First-principles data

Crystal, Space group, Case, Method, Remark, Result
Rh2Ga2Sn, P-3m1, -, rev-vdW-DF2, -, E_f -0.42 eV per atom
Hf2V6SiGe3, C2, -, GGA-PBEsol, -, E_f -0.34 eV per atom
Ag3Mn3VS8, R-3m, with the lattice vectors of Ag3Mn3VSe8, HLE17, -, N(E) within ~0.4 eV of EF 0.429 states/eV per atom; spin polarisation near the Fermi level 98.34 %; largest atomic spin magnetic moment 4.195 μB
CoPt2Cu, P4/mmm, -, rSCAN, doubtful: it includes the strain energy of another functional's geometry, E_f -0.17 eV per atom
Ruddlesden-Popper distrontium titanate, I4/mmm, under +3% shear between [110] and [001], GGA-PBEsol, -, strain energy 2.653 meV per atom; tangential stress 2.117 GPa
In3PbBi, P2_1/m, -, GGA-PBEsol, -, crystallographic density Dx 9.068 g/cc; average nearest-neighbor distance 3.248 Å; unit-cell edge length a 4.855 Å; lattice constant b 4.898 Å; cell parameter along the c axis 11.91 Å; β (conventional cell) 100.4 deg
Zr3Bi2Ga, Cmcm, -, r2SCAN+SOC, doubtful: it includes the strain energy of another functional's geometry, E_f -0.35 eV per atom
PtNi2In, I-4m2, -, MACE-MPA-0 (machine-learned potential), -, stiffness matrix element C44 64.43 GPa; Poisson's ratio (Voigt–Reuss–Hill average) 0.365; polycrystalline longitudinal elastic wave velocity vl 4.303 km/s; isotropic aggregate VS 1.984 km/s; Debye temperature (elastic) 274.1 K
nickel(III) fluoride, R-3, -, PBEsol+SOC, -, magnetic moment 0.25 μ_B/atom
Sc4TiCd5, P4/mmm, -0.5% biaxial strain in the (110) plane, HSE, -, magnetic moment 0.14 μ_B/atom
Ti2TaCu, I4/mmm, -, GGA-PBEsol, -, mean atomic volume 15.6 Å³ per atom
ScPt3Ge, P4mm, -, GGA-PBEsol, -, N(E) within ~0.2 eV of EF 0.366 states/eV per atom; isotropic shear modulus μ (Hill approximation) 47.93 GPa; aggregate Young's modulus Y (VRH) 129.4 GPa; stiffness matrix element C11 213.3 GPa; stiffness matrix element C12 122.3 GPa; stiffness matrix element C13 97.28 GPa